DFT results

Q: What does r2SCAN+U give for CrCl [Cmcm]?
A: The calculated least direct gap is 1.37 eV.

Task: estimate the r2SCAN+U+rVV10 result for VIBr2 [P-1] (remark: the magnetic order is undecided).
Answer: net magnetic moment 0.50 μB per atom

Task: estimate the r²SCAN result for Bi4GaTi3Ba [P6/mmm] (spin polarization neglected).
Answer: density 7.75 g/cm³, cohesive energy 3.51 eV/atom and states at Fermi level 0.67 per eV per atom

Task: estimate the GGA-PBE result for Mn2KO4 [C2/m].
Answer: density 3.76 g/cm³, energy above competing phases 28 meV/atom, cohesive energy 4.75 eV/atom and states at Fermi level 0.49 per eV per atom

Task: estimate the PET-OMat corrected by r2SCAN, by classical dynamics result for WSm2SiO8 [I-4m2] (temperature: 1200).
Answer: mean linear thermal expansion from 300 K to 1200 K in dynamics under a potential corrected by DFT 5.3 10⁻⁶/K

Q: What does r2SCAN+D4 give for Cl8O7 [P1]?
A: The formation energy is 0.09 eV per atom.

Task: estimate the r²SCAN result for PbNiGd [Pnma].
Answer: net magnetic moment 0.00 μB per atom

Task: estimate the r²SCAN result for Cu6NaRbS4 [P-1] (gap: HSE06, wavelength: 589, thickness: 500).
Answer: calculated Kane energy of the transition across the least direct gap 0.39 eV

Task: estimate the r²SCAN result for Y2BaF8 [C2/m].
Answer: centre of the filled Ba p states -8.45 eV

Q: What does GGA-PBE give for AlCo4Fe3 [Im-3m]?
A: The density is 7.72 g/cm³, the energy above competing phases is 20 meV/atom, the cohesive energy is 4.97 eV/atom and the states at Fermi level is 0.48 per eV per atom.

Q: What does HSE give for AlInCdTe4 [I-4]?
A: The calculated least direct gap is 2.18 eV, the density is 5.27 g/cm³ and the energy above competing phases is -1 meV/atom.

Q: What does r²SCAN give for YLuCl6 [R3]?
A: The net magnetic moment is 0.00 μB per atom.